With HSE06-D3(BJ)//r²SCAN+rVV10, we obtain for the reaction Hf(NMe2)4 → HfC8H24N4(H)* (in which the surface's O-H bond parts, with what it took from the surface in brackets; Hf(NMe2)4 = tetrakis(dimethylamido)hafnium) at a full inhibitor layer of octylphosphonic acid (bound by OctPO3H2 + OH* → PC8H17O3* + H* + H2O; 5.0 per nm²) on amorphous HfO<sub>2</sub> with 6.7 OH per 100 Å² of surface (1.19 nm² periodic slab model) (remark: not checked against measurements; from a constrained structure, not a true saddle; one patch of a glass that a learned potential made; the reference layer relaxed to a lower form) a transition-state level, with the zero of energy at the separated reactants of 9.76 eV and an activation energy from the adsorbed state of 10.37 eV. Calculations on the reaction Cu(hfac)2 → Cu(hfac)* + hfac* (Cu(hfac)2 = bis(hexafluoroacetylacetonato)copper) at a full inhibitor layer of butanethiol (bound by BuSH → C4H9S* + ½ H2; 6.1 per nm²) on bare Cu(111) (1.48 nm² cell) with optB88-vdW//r²SCAN+rVV10 (remark: not checked against measurements; a surface atom is drawn up, over an unknown barrier; from a constrained structure, not a true saddle) yield a transition-state level, with the zero of energy at the separated reactants of 0.56 eV, an activation energy from the adsorbed state of 2.06 eV and a shift of the transition-state energy by the inhibitor, inhibited less uninhibited surface, each at its best site of 2.32 eV. Calculations on the reaction Ru(EtCp)(NC4H4) → Ru(EtCp)* + NC4H4* (Ru(EtCp)(NC4H4) = (ethylcyclopentadienyl)(pyrrolyl)ruthenium) at a full inhibitor layer of acetylacetone (enol) (bound by Hacac → C5H7O2* + ½ H2; 3.4 per nm²) on bare TiN(100) surface (1.78 nm² periodic slab model) with rev-vdW-DF2//r²SCAN+rVV10 (remark: not checked against measurements; a surface atom is drawn up, over an unknown barrier; from a constrained structure, not a true saddle; its electronic state is in doubt) yield a transition-state level, with the zero of energy at the separated reactants of 6.31 eV, an activation energy from the adsorbed state of 6.81 eV and a shift of the transition-state energy by the inhibitor, inhibited less uninhibited surface, each at its best site of 6.59 eV. Calculations on the reaction HfCl4 → HfCl3* + Cl* at a full inhibitor layer of (dimethylamino)dimethyl(3,3,3-trifluoropropyl)silane (bound by SiMe2(C2H4CF3)(NMe2) → SiC6H13NF3* + CH3*; 1.3 per nm²) on clean tungsten (110) surface (1.48 nm² periodic slab model) with rev-vdW-DF2//r²SCAN+rVV10 (remark: not checked against measurements; the inhibitors move aside, over an unknown barrier) yield a transition-state level, with the zero of energy at the separated reactants of -1.46 eV, an activation energy from the adsorbed state of 0.11 eV, a shift of the transition-state energy by the inhibitor, inhibited less uninhibited surface, each at its best site of 1.16 eV and an adsorbed-product state energy with respect to the isolated reactants of -1.59 eV. With HSE06-D3(BJ)//r²SCAN+rVV10, we obtain for the reaction [C6H5O3P]H* + Ru(EtCp)2 → [C6H5O3P]Ru(EtCp)* + EtCpH (Ru(EtCp)2 = bis(ethylcyclopentadienyl)ruthenium) at a full inhibitor layer of phenylphosphonic acid (bound by PhPO3H2 + OH* → PC6H6O3* + H2O; 3.4 per nm²), less one molecule per cell, on amorphous SiO<sub>2</sub> with 4.1 OH per 100 Å² of surface (1.45 nm² periodic slab model) (remark: not checked against measurements; an unconfirmed saddle; one patch of a glass that a learned potential made; the slab has a lower form) a transition-state level, with the zero of energy at the separated reactants of 1.94 eV and an activation energy from the adsorbed state of 2.87 eV. With rev-vdW-DF2//r²SCAN+rVV10, we obtain for the reaction [C4H9S]* + SiH(NMe2)3 → NMe2* + [C4H9S]SiH(NMe2)2 (SiH(NMe2)3 = tris(dimethylamino)silane) at a full inhibitor layer of butanethiol (bound by BuSH → C4H9S* + ½ H2; 5.7 per nm²) on bare Ru(0001) (1.57 nm² cell) (remark: not checked against measurements; from a constrained structure, not a true saddle) a transition-state level, with the zero of energy at the separated reactants of 6.13 eV and an activation energy from the adsorbed state of 6.59 eV.